Computed values

| Formula | Method | Remark | Result |
|---|---|---|---|
| Rh adatom (single, isolated) on monolayer h-BN | transition-state theory on r2SCAN+rVV10 | this method missed its lab check on barriers; only a scale, as the barrier is under 3 kT | hopping rate per path in the easiest direction at 25 °C 1.8e+11 s⁻¹; hopping rate per path in the easiest direction at 100 °C 2.6e+11 s⁻¹; hopping rate per path in the easiest direction at 250 °C 4.1e+11 s⁻¹; hopping rate per path in the easiest direction at 400 °C 5.1e+11 s⁻¹ |
| In/Si(100)-p(2×2) (single adatom, clean surface with buckled dimers) | transition-state theory on HSE06//r2SCAN+rVV10 with r2SCAN+rVV10's prefactor | the same calculation in r2SCAN+rVV10 missed its lab check on barriers; may depend on the cell and k-mesh | hopping rate per path in the easiest direction at 25 °C 2.2e+07 s⁻¹; hopping rate per path in the easiest direction at 100 °C 2.4e+08 s⁻¹; hopping rate per path in the easiest direction at 250 °C 3.7e+09 s⁻¹; hopping rate per path in the easiest direction at 400 °C 1.7e+10 s⁻¹ |
| one Ru adatom on strained Au(111) (εxx = εyy = +3%) | transition-state theory on RPBE with r2SCAN+rVV10's prefactor | not checked against measurements; the adatom is metastable, as it's lower once it enters or rearranges the surface; only a scale, as the barrier is under 3 kT | hopping rate per path in the easiest direction at 25 °C 1.4e+11 s⁻¹; hopping rate per path in the easiest direction at 100 °C 2.5e+11 s⁻¹; hopping rate per path in the easiest direction at 250 °C 5e+11 s⁻¹; hopping rate per path in the easiest direction at 400 °C 7.3e+11 s⁻¹ |
| Ir adatom on Nb(100) | transition-state theory on r2SCAN+rVV10 | this method missed its lab check on barriers | hopping rate per path in the easiest direction at 25 °C 1.4e-24 s⁻¹; hopping rate per path in the easiest direction at 100 °C 2.7e-17 s⁻¹; hopping rate per path in the easiest direction at 250 °C 5.4e-09 s⁻¹; hopping rate per path in the easiest direction at 400 °C 0.00022 s⁻¹ |
| isolated Co atom adsorbed on Ru(0001) covered by two pseudomorphic Rh overlayers | transition-state theory on r2SCAN+rVV10 with PBEsol's prefactor | not checked against measurements; the program warned about an electronic state; the slab's magnetism may be an artefact; the added element's arrangement is assumed; only a scale, as the barrier is under 3 kT | hopping rate per path in the easiest direction at 400 °C 1.8e+11 s⁻¹ |
| Mg adatom on Cu(110) | transition-state theory on PBEsol with r2SCAN+rVV10's prefactor | the same calculation in r2SCAN+rVV10 missed its lab check on barriers; only a scale, as the barrier is under 3 kT | hopping rate per path in the easiest direction at 400 °C 2.6e+11 s⁻¹ |
| atomic Al on a single PtSe₂ sheet (1T polytype, isolated adatom) | transition-state theory on PBEsol with r2SCAN+rVV10's prefactor | the same calculation in r2SCAN+rVV10 missed its lab check on barriers | hopping rate per path in the easiest direction at 25 °C 4.4e+06 s⁻¹; hopping rate per path in the easiest direction at 100 °C 7.4e+07 s⁻¹; hopping rate per path in the easiest direction at 250 °C 1.9e+09 s⁻¹; hopping rate per path in the easiest direction at 400 °C 1.1e+10 s⁻¹ |
| single Cu adatom on a single pseudomorphic layer of Ru on W(110) | transition-state theory on r2SCAN+rVV10 with PBEsol's prefactor | not checked against measurements; the search for paths was incomplete; a lower route may have been missed; the slab's magnetism may be an artefact; the clean slab's structure differs between functionals; the added element's arrangement is assumed | hopping rate per path in the easiest direction at 25 °C 4.4 s⁻¹; hopping rate per path in the easiest direction at 100 °C 1100 s⁻¹; hopping rate per path in the easiest direction at 250 °C 620000 s⁻¹; hopping rate per path in the easiest direction at 400 °C 2e+07 s⁻¹ |
| a single Ag adatom on Re(0001) | transition-state theory on RPBE with r2SCAN+rVV10's prefactor | the same calculation in r2SCAN+rVV10 missed its lab check on barriers; only a scale, as the barrier is under 3 kT | hopping rate per path in the easiest direction at 100 °C 8.2e+10 s⁻¹; hopping rate per path in the easiest direction at 250 °C 1.8e+11 s⁻¹; hopping rate per path in the easiest direction at 400 °C 2.9e+11 s⁻¹ |
| single Al adatom on clean TiC(100) | transition-state theory on rev-vdW-DF2 with r2SCAN+rVV10's prefactor | the same calculation in r2SCAN+rVV10 missed its lab check on barriers | hopping rate per path in the easiest direction at 25 °C 72000 s⁻¹; hopping rate per path in the easiest direction at 100 °C 2.3e+06 s⁻¹; hopping rate per path in the easiest direction at 250 °C 1.2e+08 s⁻¹; hopping rate per path in the easiest direction at 400 °C 1.1e+09 s⁻¹ |
| Nb adatom on Zr(0001) | transition-state theory on r2SCAN+rVV10 with PBEsol's prefactor | this method missed its lab check on barriers; the slab's magnetism may be an artefact; only a scale, as the barrier is under 3 kT | hopping rate per path in the easiest direction at 25 °C 4.3e+11 s⁻¹; hopping rate per path in the easiest direction at 100 °C 5.3e+11 s⁻¹; hopping rate per path in the easiest direction at 250 °C 6.6e+11 s⁻¹; hopping rate per path in the easiest direction at 400 °C 7.5e+11 s⁻¹ |
| Mg adatom on Zn(0001) | transition-state theory on r2SCAN+rVV10 | this method missed its lab check on barriers; only a scale, as the barrier is under 3 kT | hopping rate per path in the easiest direction at 25 °C 6.5e+11 s⁻¹; hopping rate per path in the easiest direction at 100 °C 7.2e+11 s⁻¹; hopping rate per path in the easiest direction at 250 °C 8e+11 s⁻¹; hopping rate per path in the easiest direction at 400 °C 8.5e+11 s⁻¹ |
| single Fe atom adsorbed on monolayer MoTe₂ | transition-state theory on r2SCAN+rVV10 | this method missed its lab check on barriers; assumes that the spin changes freely along the path | hopping rate per path in the easiest direction at 25 °C 1900 s⁻¹; hopping rate per path in the easiest direction at 100 °C 200000 s⁻¹; hopping rate per path in the easiest direction at 250 °C 4.1e+07 s⁻¹; hopping rate per path in the easiest direction at 400 °C 7.8e+08 s⁻¹ |
| P adatom on Ni(100) | transition-state theory on RPBE | the same calculation in r2SCAN+rVV10 missed its lab check on barriers | hopping rate per path in the easiest direction at 25 °C 5.9e-09 s⁻¹; hopping rate per path in the easiest direction at 100 °C 0.00010 s⁻¹; hopping rate per path in the easiest direction at 250 °C 6.5 s⁻¹; hopping rate per path in the easiest direction at 400 °C 3100 s⁻¹ |
| one Mn adatom on bare c-TaN(100) (distorted) | transition-state theory on r2SCAN+rVV10 with rev-vdW-DF2's prefactor | this method missed its lab check on barriers; the slab's magnetism may be an artefact; a soft, vacancy-free slab, unlike the real crystal | hopping rate per path in the easiest direction at 25 °C 1.1e+07 s⁻¹; hopping rate per path in the easiest direction at 100 °C 1.3e+08 s⁻¹; hopping rate per path in the easiest direction at 250 °C 2.1e+09 s⁻¹; hopping rate per path in the easiest direction at 400 °C 9.8e+09 s⁻¹ |
| atomic Mo on a single HfSe₂ sheet (1T polytype, isolated adatom) | transition-state theory on PBEsol with r2SCAN+rVV10's prefactor | the same calculation in r2SCAN+rVV10 missed its lab check on barriers; the search for paths was incomplete; a saddle lies slightly off the traced path | hopping rate per path in the easiest direction at 25 °C 3.8e-05 s⁻¹; hopping rate per path in the easiest direction at 100 °C 0.11 s⁻¹; hopping rate per path in the easiest direction at 250 °C 940 s⁻¹; hopping rate per path in the easiest direction at 400 °C 140000 s⁻¹ |